Calculated properties

According to r2SCAN+rVV10, a single Si adatom on diamond(111):H with every top C atom bearing one H has a distance to the nearest H atom (at its lowest site) of 1.96 Å, a height above the clean surface's outermost atom (at its lowest site) of 1.97 Å, a Bader charge (at its lowest site) of -0.05 e and a magnitude of its Hirshfeld spin moment (at its lowest site) of 1.74 μB.
At the r2SCAN + harmonic transition-state theory level, migration of the O interstitial in NiSi<sub>2</sub> (Fm-3m, cubic) (remark: not checked against measurements) shows a log10 of the diffusivity in m²/s (100 °C) of -19.3, a log10 of the diffusivity in m²/s (400 °C) of -13.7, a log10 of the diffusivity in m²/s (800 °C) of -11.0, an activation energy of diffusion (Arrhenius slope at 400 °C) of 0.95 eV and a log10 of the diffusion prefactor D0 in m²/s (400 °C) of -6.6.
At the DD-PBE0 on HSE06 geometries level, a defect pair of a Ga dopant on a Si site and a Ga dopant on a Si site in 4H-SiC (4H polytype, charge -1, spin 1/2, on the hexagonal site of Si and the hexagonal site of Si, about Cs symmetry, nucleus: C with 2 Si at 1.82 to 1.83 Å and 2 Ga at 2.01 to 2.03 Å, with the most spin) shows an isotropic ¹³C hyperfine coupling a of 22.6 MHz, an axial ¹³C hyperfine coupling b (A∥ = a + 2b) of 30.5 MHz and a net spin on the atom (in its Voronoi cell) of 0.316 electrons.
According to HSE06, Se on O's site in α-Ga2O3 (R-3c) (remark: the host's gap may be too narrow) has a transition level above valence band (+5/+4) of 1.36 eV, a transition level below conduction band (+5/+4) of 3.28 eV, a transition level above valence band (+4/0) of 2.12 eV and a transition level below conduction band (+4/0) of 2.51 eV.
At the HSE06 level, an N dangling bond (backed by two Si and one Ga) near the interface of Si<sub>3</sub>N<sub>4</sub> on the polar faces of Al<sub>0.25</sub>Ga<sub>0.75</sub>N (1.3 Å into the amorphous Si3N4 from interface 1, the metal face, (0001), of Al0.25Ga0.75N against Si3N4) (remark: one site in one model; the carrier is trapped on other atoms nearby; involves a charge at which the stack's own anions bond to each other; this method missed its lab check) shows an effective correlation energy U (charge 0) of 0.07 eV.
At the r2SCAN level, vacancy-mediated migration of Ni in Mo<sub>3</sub>Al (Pm-3n, cubic) (on Mo's site, paired with a vacancy of Mo) shows a magnetic moment of Ni (at the transition state) of 0 μB, a relaxation volume (at the transition state) of -4.0 Å³, a shortest Ni-Mo distance (at the transition state) of 2.40 Å and a shortest Ni-Al distance (at the transition state) of 2.46 Å.
At the r2SCAN+rVV10 level, a C dangling bond (backed by three Si, a C adatom on the hollow site) near the interface of SiO2 on the polar faces of 4H-SiC (model 3) (0.5 Å into the amorphous SiO2 from interface 1, the Si face, (0001), of 4H-SiC against SiO2, total charge 0, reaction: C• + H2 → C-H + H) (remark: one path at one site in one model; the products have a lower arrangement; the same calculation in HSE06 missed its lab check) shows a reverse barrier of 0.39 eV.
According to r2SCAN, a defect pair of a missing Si atom and a C dopant on a Si site in zinc-blende SiGe (F-43m, cubic) (an ordered alloy, charge +1, Cs symmetry, local vibrational mode: the 2nd highest of 3) (remark: the cell may be too small; may depend on the cell's size and k-points) has a harmonic wavenumber of 527 cm-1 and a harmonic wavenumber (¹³C in place of ¹²C at the defect's C) of 508 cm-1.
At the r2SCAN+rVV10 level, 2-atom magnesium cluster on the (111) surface of iridium (lowest flat-lying form) shows a shortest Mg-Mg distance within the cluster of 3.37 Å, a shortest distance to a surface Ir atom of 2.60 Å, a net Bader charge on the cluster of 2.67 e, a net Hirshfeld spin moment on the cluster of 0.0 μB and an adhesion energy against the free cluster frozen in this shape (positive if bound) of 5.67 eV.
At the r2SCAN with a full core hole level, an O atom (neighbours Ga at 1.86 Å (which has 4 O), In at 2.06 Å (5 O), In at 2.15 Å (5 O)) in amorphous oxide with a metal composition of In:Ga:Zn = 1:4:1 (defect-free, quenched sample 1, 1 eV broadening, energy scale calibrated to ZnO's measured peak) (remark: not checked against measurements; a learned potential made the glass) shows a peak cross-section of the O K-edge absorption (1st of 2 peaks) of 1.09 Mb and a peak cross-section of the O K-edge absorption (2nd of 2 peaks) of 0.86 Mb.
At the PBEsol level, the band of the symmetric Si-C stretch of CH3 bonded to Si (one mode per cell) at the reacting site after the step SiMe3(NMe2) → SiMe3* + NMe2* on O/Ru(0001) at θ = 1/4 ML, hcp hollow sites, (2×2) (1.0 nm² cell) (remark: not checked against measurements; the product may have lower forms) shows an infrared intensity (per cell, field normal to the surface) of 0.1 km/mol.
According to ωB97M-V//ωB97X-D3(BJ), the product complex of the gas-phase reaction Hf(CH3O)(MeCp)2(CH3) + SiH(NH2)3 → HfH(MeCp)2(CH3) + Si(NH2)3(OCH3) (singlet; second reactant: a molecular model of a hydride on nitride; surface modeled: silicon nitride) (remark: not checked against measurements) has an enthalpy at 298 K relative to the separated reactants of -4.8 kJ/mol.
According to HSE06, a Nb dopant on an As site in monoclinic As<sub>2</sub>Se<sub>3</sub> (on the 4e site with 3 Se neighbours at a mean 2.43 Å) (remark: less sure for a partly filled d or f shell; a charge may not be stable) has a transition level above valence band (0/-1) of 1.43 eV, a transition level below conduction band (0/-1) of 0.61 eV, a transition level above valence band (-1/-2) of 1.50 eV and a transition level below conduction band (-1/-2) of 0.53 eV.
According to harmonic transition-state theory on rev-vdW-DF2, the reaction H2* + Cl* → HCl* + H* on Sc/Si-terminated ScSi(010) (axes c < a < b) (remark: this method missed its lab check on barriers; freeing the products takes more than this barrier; probably too high; no saddle, and the path may rise further; a reactant or product has no intact minimum) has a log10 of the forward rate constant in s⁻¹ (200 °C, per site at unit coverages) of -7.3, a log10 of the forward rate constant in s⁻¹ (300 °C, per site at unit coverages) of -3.7 and a log10 of the forward rate constant in s⁻¹ (400 °C, per site at unit coverages) of -1.1.
At the HISS level, a defect pair of the Ni interstitial and a substitutional As dopant in Si (net spin 0 μB at charge +1 and 1 μB at charge 0) (remark: the pair isn't bound at some charges; depends on the cell's size; such values missed their lab check) shows an emission width at 0 K (hole capture at charge 0) of 0.04 eV.
According to r2SCAN, brittle cleavage on a (100) plane containing an interstitial hydrogen layer in TiN (Fm-3m, cubic) (2.79 H per nm² or 1 per 4 primitive cells of the plane, neutral cell, cut between atomic planes 2.12 Å apart, with Ti and N outermost on both sides, with H on the relaxed surface after cleaving) has a Bader charge of H of -0.50 e, a shortest H-Ti distance of 1.747 Å and a height of H above the outermost host atom of 1.75 Å.
According to transition-state theory on PBEsol with r2SCAN+rVV10's prefactor, one adsorbed Ni atom on a (111)-oriented Al substrate compressed by 1.5% along both in-plane directions (remark: not checked against measurements; only a scale, as the barrier is under 3 kT) has a rate per path of hopping in the easiest direction (100 °C) of 2.2e+11 s⁻¹, a rate per path of hopping in the easiest direction (250 °C) of 4.5e+11 s⁻¹ and a rate per path of hopping in the easiest direction (400 °C) of 6.8e+11 s⁻¹.
At the r2SCAN level, an O atom (bonded to 1 In and 2 Ga; 3.07 Å from the defect) at interstitial H (charge -1; as H on metal; nearest metals In at 1.7 Å, Ga at 2.7 Å, In at 2.8 Å, Ga at 2.8 Å and Ga at 3.4 Å) in amorphous In-Ga-O with In:Ga = 1:1 (remark: not checked against measurements; a learned potential made the glass; usually not the lowest form at this charge; without the cell's charged background, about 0.2 eV higher per unit of positive charge; with the core hole its sign may differ) shows an initial-state O 1s binding-energy shift (relative to its element's mean in the defect-free film) of 0.50 eV and an initial-state O 1s binding-energy shift (relative to the same atom without the defect) of 0.00 eV.
According to r2SCAN on HSE06 geometries, a defect pair of a W dopant on a Hf site and a Ca dopant on a Hf site in monoclinic HfO<sub>2</sub> (charge -2, spin 1, about C1 symmetry, nucleus: Hf with 7 O at 2.05 to 2.23 Å, 3.41 Å from the atom with the most spin) (remark: hardly checked against measurements for such a metal; the isotropic part lacks core polarization) has an isotropic ¹⁷⁷Hf hyperfine coupling a of 4.71 MHz and an axial ¹⁷⁷Hf hyperfine coupling b (A∥ = a + 2b) of 0.13 MHz.
At the LDA level, antipolar orthorhombic (Pbca) Hf0.25Zr0.75O2 with Gd on 6.25% of the cation sites and compensating vacancies on 1.56% of the O sites (stress-free, one quasi-random Zr23Hf7Gd2O63 cell) (remark: not checked against measurements) shows a shortest edge of the pseudocubic cell of 4.997 Å, a middle edge of the pseudocubic cell of 5.055 Å and a longest edge of the pseudocubic cell of 5.218 Å.
At the r2SCAN+rVV10 level, a top Zr atom (originally bonded to 6 F) carrying 1 CH3COO (the surface has 1 F fewer) on ZrF<sub>4</sub> (β polymorph), (100) surface (1.54 nm² cell) shows a Bader charge of the Zr atom of 2.89 e, a total Bader charge of the ligands of -0.62 e, an outward displacement of the Zr atom of 0.02 Å, a length of the Zr atom's shortest bond to the surface of 2.09 Å and a number of the Zr atom's remaining bonds to the surface of 5.
According to transition-state theory on HSE06-D3(BJ)//r2SCAN+rVV10 with a ωB97M-V cluster correction, the reaction N-H* + AlBr3 → N-AlBr2* + HBr (first ligand exchange) on β-phase Si<sub>3</sub>N<sub>4</sub>(0001) at coverages of 6.0 NH<sub>2</sub> nm⁻² and 6.0 NH nm⁻² (1.50 nm² cell) (remark: r2SCAN+rVV10 missed its lab check on barriers; a higher saddle may lie on the way; the products lie above the transition state; the saddle may be that of another motion) has a log10 of the rate constant of crossing the barrier in s⁻¹ (from the adsorbed state, 100 °C) of -3.8, a log10 of the rate constant of crossing the barrier in s⁻¹ (from the adsorbed state, 200 °C) of -0.1, a log10 of the rate constant of crossing the barrier in s⁻¹ (from the adsorbed state, 300 °C) of 2.3 and a log10 of the rate constant of crossing the barrier in s⁻¹ (from the adsorbed state, 400 °C) of 4.0.
According to DD-r2SCAN + one-dimensional multiphonon theory with HSE06 coupling, a Sb dopant on a Si site in sinoite (Si<sub>2</sub>N<sub>2</sub>O) (net spin 0 μB at charge -1 and 1 μB at charge -2) (remark: one charge is never the lowest (negative U); the same atoms are lower as another defect; depends on where the coupling is taken; such values missed their lab check badly, and real capture can be far faster) has a direct multiphonon capture cross-section at 300 K (electron capture at charge -1) of 2.4e-18 cm².
According to r2SCAN, 3C-SiC (F-43m) with Ti on 1.56% of the Si sites (7.6×10²⁰ cm⁻³) (periodic array of neutral dopants, at the undoped r2SCAN lattice, site symmetry -43m) (remark: not checked against measurements) has a mean nearest-neighbor distance of Ti of 1.999 Å, a displacement of Ti from the lattice site of 0.00 Å and a mean nearest-neighbor distance of the replaced atom in the undoped host of 1.887 Å.
At the r2SCAN + harmonic transition-state theory level, a threefold-coordinated Si atom with one dangling bond and three Si neighbours, near the interface between SiO<sub>2</sub> and Si(001) (model no. 3) (0.8 Å into the Si from interface 2, total charge 0, reaction: Si• + H2O → Si-OH + H) (remark: one path at one site in one model; the bonds that change differ from those named; the released atom ends up bonded, not free; an end point may not be fully relaxed; the reactants have a lower arrangement; only H's modes are counted; no tunnelling; not checked against measurements) shows a kinetic isotope effect on the forward rate, hydrogen over deuterium (at 125 °C) of 6.1 and a kinetic isotope effect on the forward rate, hydrogen over deuterium (at 400 °C) of 3.0.
At the r2SCAN on HSE06 geometries level, N on As's site next to Si on Ga's site in zinc-blende GaAs (F-43m) (charge 0, spin 1/2, about Cs symmetry, nucleus: Ga with 4 As at 2.45 to 2.48 Å, 7.59 Å from the atom with the most spin, mean of 2 alike) (remark: this charge is never the stable one; probably depends on the cell's size; rough, as it's sensitive to the k-mesh; the isotropic part lacks core polarization; in a test radical the isotropic part was over 25% off the all-electron value) shows an isotropic ⁶⁹Ga hyperfine coupling a of 150 MHz and an axial ⁶⁹Ga hyperfine coupling b (A∥ = a + 2b) of 2.89 MHz.
At the r2SCAN level, an O atom (bonded to 1 In and 2 Ga; 3.87 Å from the defect) at an O vacancy with two H 4.0 and 5.8 Å away (charge +2; as one H on metal and a hydroxyl; the missing O was bonded to 3 Ga; the metals nearest to the vacant site are Ga at 2.1 Å, Ga at 2.2 Å, Ga at 2.6 Å, Ga at 2.8 Å and Ga at 3.0 Å) in amorphous In-Ga-O with In:Ga = 1:5 (remark: not checked against measurements; a learned potential made the glass; includes a lasting rearrangement of the glass; without the cell's charged background, about 0.2 eV higher per unit of positive charge; with the core hole its sign may differ) shows an initial-state O 1s binding-energy shift (relative to its element's mean in the defect-free film) of 0.24 eV and an initial-state O 1s binding-energy shift (relative to the same atom without the defect) of -0.14 eV.
According to r2SCAN+rVV10, polar Pca2₁ HfO<sub>2</sub> containing Mg on 6.25% of cation sites together with compensating O-site vacancies on 3.12% of O sites ((111) film at +2% biaxial strain, one quasi-random Hf30Mg2O62 cell, uniform polarization reversal with oxygen crossing the cation planes, through Pbcm) (remark: this method missed its lab check; real films switch at far lower fields) has an intrinsic coercive field from the path's steepest slope (forward) of 22.9 MV/cm and an intrinsic coercive field from the path's steepest slope (backward) of 17.0 MV/cm.
According to harmonic transition-state theory on rev-vdW-DF2, adsorbed Al(CH<sub>3</sub>)ClI → adsorbed Al(CH<sub>3</sub>)I + adsorbed Cl on θ-CuAl<sub>2</sub>(101) with Al/Cu termination (remark: this method missed its lab check on barriers) has a log10 of the forward rate constant in s⁻¹ (200 °C) of 12.1, a log10 of the forward rate constant in s⁻¹ (300 °C) of 12.2, a log10 of the forward rate constant in s⁻¹ (400 °C) of 12.3, a log10 of the backward rate constant in s⁻¹ (300 °C, per site at unit coverages) of 12.3 and a log10 of the reaction probability per collision from the gas (300 °C) of 0.0.
According to HSE06 on r2SCAN geometries, an O atom (bonded to 3 In and 1 Zn; 2.81 Å from the defect) at an O vacancy with one H 2.8 Å away (charge -1; as H on metal; the missing O was bonded to 1 In, 1 Ga and 2 Zn; the metals nearest to the vacant site are Ga at 1.5 Å, In at 1.8 Å, Zn at 2.7 Å, Zn at 2.9 Å and Zn at 3.0 Å) in amorphous oxide with a metal composition of In:Ga:Zn = 3:1:2 (remark: such values missed their lab check; a learned potential made the glass; it may ionize in a larger cell; metals trap two of the electrons, and in HSE06 such forms are almost never as stable as charge +1) has a quadrupole coupling C_Q of ¹⁷O of -2.01 MHz.
According to r2SCAN+rVV10, the reaction Zr-O + CH3OH → Zr-OCH3 + H-O of one molecule with one Zr-O bond in ZrO<sub>2</sub> (amorphous) (at one 2.01 Å bond picked for a low transition state, with the attacked Zr bonded to 7 O, and the leaving O to 2 Zr at an angle of 150° to the bond, before the molecule comes) (remark: a learned potential made the glass) has a Bader charge of the attacked Zr of 2.67 e and a Bader charge of the leaving O of -1.24 e.
According to PBEsol on r2SCAN geometries, Na substituting for Zr in amorphous Zr<sub>41</sub>Si<sub>11</sub>N<sub>48</sub> (mean over sites) (remark: not checked against measurements; a learned potential made the glass; other atoms move most in some hops; some hops don't start from their lowest state; some hops differ from the host atom's; sites were chosen for an easy hop of the host's atom) has an activation energy of the vacancy hop relative to Zr's own (barrier difference less binding) of -1.31 eV.